Calculated properties

O-substituted zinc blende Al0.83Sc0.17N, 12.5% on anion sites, with 4.17% of cation sites vacant to compensate, zero stress, one Al38Sc8N42O6 special quasirandom structure (SQS) / r2SCAN meta-GGA (remark: the same calculation in HSE06 missed its lab check) / calculated band gap (counting any defect levels) 3.28 eV
elementary step SiClOH* → SiOH* + Cl* on Si-terminated MoSi2(10-11) (hexagonal phase) / harmonic transition-state theory on RPBE//rev-vdW-DF2 / lg(k_fwd/s⁻¹) at 200 °C 10.1 / lg(k_fwd/s⁻¹) at 300 °C 10.8 / lg(k_fwd/s⁻¹) at 400 °C 11.2 / base-10 logarithm of the per-site reverse rate constant in s⁻¹ at 300 °C and unit coverages 7.8
gas-phase reaction TaEt5 + H2S → TaEt4(SH) + C2H6 / CCSD(T)//PBE0-D3(BJ) (remark: not checked against measurements; the barrier from the reactants' complex may be much higher) / enthalpy of activation at 298 K (one step, relative to separated reactants) 22.0 kJ mol⁻¹
reaction MoOCl4(g) + 4/3 CH3OH(g) → Mo(s) + 1/3 CO2(g) + CO(g) + 4 HCl(g) + 2/3 H2O(g) / ωB97M(2) with measured sublimation enthalpies (remark: the same calculation in ωB97M-V missed its lab check) / ΔH_298K for the reaction 0.75 eV
orthorhombic TiSi2 (titanium disilicide) [Fddd, No. 70], F at an interstitial site (F_i), preferred site, F from HF with H2 evolution / r²SCAN+rVV10 on rescaled r²SCAN geometries (remark: not checked against measurements) / solution energy without ZPE correction 2.60 eV / ΔE_sol (with r2SCAN ZPE correction) 2.54 eV
baddeleyite-type hafnium(IV) oxide, H at an interstitial site complexed with a Sc substitutional on Hf (H_i–Sc_Hf), charge 0, C1 symmetry, local vibrational mode: the highest of 3, mainly a stretch of O-H / RPBE at r²SCAN's lattice (remark: rough, as the stretch pulls hard on its neighbours) / ν_harm 3280 cm^-1
hydroxylated monoclinic ZrO2(-111), with 4.5 bridging OH per nm², reaction O-H* + Zr(NMe2)4 → O-Zr(NMe2)3* + HNMe2 (Zr(NMe2)4 = tetrakis(dimethylamido)zirconium), 1.33 nm² cell / r²SCAN+rVV10 / Bader atomic charge of the H atom taking part in the reaction, at the transition state 0.58 e / Bader atomic charge of the Zr atom taking part in the reaction, at the transition state 2.48 e / Bader atomic charge of the N atom taking part in the reaction, at the transition state -1.22 e
adsorbate-free anatase TiO2(101), etch step *TiF + HF(g) → *TiF-F + H (on 1 O) (HF splitting its H-F bond; once the site has reacted with 1 HF), surface area of 1.16 nm² per cell / transition-state theory on r²SCAN+rVV10 (remark: not checked against measurements) / log10 of the rate per empty site in s⁻¹ for gas-phase reactant at 1 Torr crossing the barrier at 250 °C 0.3 / log10 of the rate per empty site in s⁻¹ for gas-phase reactant at 1 Torr crossing the barrier at 600 °C 1.2 / log10 of the unimolecular rate constant in s⁻¹ at 25 °C, adsorbed state to transition state -4.1 / log10 of the unimolecular rate constant in s⁻¹ at 250 °C, adsorbed state to transition state 3.3 / log10 of the unimolecular rate constant in s⁻¹ at 600 °C, adsorbed state to transition state 7.2
second transition state in the aqueous oxidation of the Si-Si bond of SiH2(OH)-SiH2CH3 (a cluster model of carbon-doped silicon) by peracetic acid, 3 further explicit waters, etchant at 1 mol/L, multistep oxidation; at this point: 2 H transfers / ωB97M-V/SMD//B3LYP-D4 / Si-Si Wiberg bond order (bond to the leaving group) 0.95 / intrinsic atomic orbital partial charge on the central silicon atom 0.82 e / net atomic charge of the leaving Si from IAO population analysis 0.58 e
hexagonal SiC (carborundum) [P63mc, No. 186], 4H, relaxed (pure) shear in the (0001)[2-1-10] system / r2SCAN meta-GGA / ΔV/V_0 at shear strain γ = 21% -0.5 % / ΔV/V_0 at shear strain γ = 24.5% -0.7 % / ΔV/V_0 at shear strain γ = 28% -1.1 % / ΔV/V_0 at shear strain γ = 31.5% -1.6 % / ΔV/V_0 at shear strain γ = 33.2% -1.9 % / ΔV/V_0 at shear strain γ = 34.1% -2.1 %
ferroelectric Pca21-phase HfO2 with uncompensated V_O (4.69% of O sites), zero stress, Hf32O61 supercell, homogeneous polarization switching via the tetragonal phase / DFT-LDA (remark: not checked against measurements) / ferroelectric switching barrier 73.7 meV per formula unit / energy of the polarization-reversed state with respect to the starting state, for a fixed dopant arrangement 0.0 meV per formula unit / c-axis spontaneous polarization, half the polarization change on switching 59.2 μC/cm²
Ti(C6H6)2(ads) on TiN(100) with N/Ti termination / rev-vdW-DF2 (remark: this method missed its lab check) / adsorption energy E_ads (negative = bound) -0.93 eV / ΔE_f (vs. Ti(s), CH4(g), H2(g)) 11.67 eV
amorphous Si3N4 with 4.3 NH2 and 4.3 NH per nm², reaction N-H* + Ru(EtCp)2 → N-Ru(EtCp)* + EtCpH (Ru(EtCp)2 = bis(ethylcyclopentadienyl)ruthenium) at a full inhibitor layer of butanoic acid (bound by nPrCOOH + NH2* → C4H7O2* + NH3; 4.3 per nm²), less one molecule per cell,, 1.16 nm² cell / optB88-vdW//r²SCAN+rVV10 (remark: not checked against measurements; its edge-sharing tetrahedra may be unusually reactive; one patch of a glass that a learned potential made; the slab has a lower form) / reaction energy before product desorption, relative to the separated reactants 1.60 eV
a-GaZnO (Ga:Zn = 1:5), O atom (neighbours Ga at 1.88 Å (which has 3 O), Zn at 2.03 Å (4 O), Zn at 2.04 Å (4 O), Zn at 2.10 Å (4 O); 3.47 Å from the defect) at an O vacancy holding one H (charge 0; as H on metal; the missing O was bonded to 1 Ga and 3 Zn; nearest metals Ga at 1.7 Å, Zn at 2.0 Å, Zn at 2.0 Å, Zn at 2.2 Å and Zn at 3.1 Å) / r2SCAN meta-GGA (remark: a learned potential made the glass; this form is never the stable one in HSE06) / l = 0 component of the spin population in the atom's PAW augmentation sphere 0.005 electrons / on-site p spin magnetisation within the PAW radius 0.057 electrons
a-Ta2O5 (4.7 OH/nm²), reaction OH* + BuPO3H2 → O2P(OH)Bu* + H2O (BuPO3H2 = butylphosphonic acid), at a gas pressure of 10 Pa, in a 1.27 nm² simulation cell / transition-state theory on r²SCAN+rVV10 (remark: this method missed its lab check on sticking probabilities; a higher saddle may lie on the way; a lower path may exist; one patch of a glass that a learned potential made; the slab has a lower form; with estimated vibrations) / Arrhenius activation energy referenced to the adsorbed state at 250 °C 0.16 eV / log10 of the pre-exponential factor for the reaction from the adsorbed state in s⁻¹ at 250 °C 13.6 / log10 of the surface reaction rate constant relative to the adsorbed state, k in s⁻¹, T = 250 °C 12.1 / log10 of the rate constant of the reverse reaction in s⁻¹ at 250 °C 12.1 / log10 of the reactive sticking probability at 250 °C 0.0
SiF2N(CH3)2 adsorbed on Ni-terminated δ-Ni2Si(100) (axes b < a < c) / rev-vdW-DF2 / minimum adsorbate–surface N–Ni distance 2.02 Å / minimum adsorbate–surface Si–Ni distance 2.21 Å / internal C-N bond length of the adsorbate 1.48 Å / internal N-Si bond length of the adsorbate 1.82 Å / internal Si-F bond length of the adsorbate 1.62 Å